Formula	Symmetry	Case	Method	Strain normal to the (0001) plane [%]
hexagonal HfRe3VZr	P6_3mc	biaxial ε∥ = +1.5%, (0001) plane	PBE	-1.520